DFT results

the Nb-W compound NbW4 [C2/m, monoclinic] was studied in DFT (LDA), where its density of states N(E) averaged over approximately EF ± 0.2 eV equals 0.405 states/eV per atom.
A (010) slab of francium lithium arsenide (FrLi2As) [Pmmn, orthorhombic] (film thickness 7.0 Å) was studied in TM, where its electron affinity equals 2.07 eV.
Within DFT-PBEsol, Va_{Al}⁰ (site 1 of 2) in Nb-Pt-Al compound NbPt12Al3 [P4/mmm, tetragonal] (supercell size: 32 atoms, reference: pure elements) is found to have an E_f of 3.83 eV.
Within DFT-PBEsol, H_{i}⁰ in copper cobalt chromium sulfide (CuCoCr4S8) [F-43m, cubic] (cell size N_atoms = 28) (remark: doubtful) is found to have a density of states N(E) averaged over approximately EF ± 0.4 eV of 0.391 states/eV per atom, a spin polarization near EF of 64.00 %, a net μ_spin per cell of 17.17 μB and a maximum local spin moment of 2.470 μB.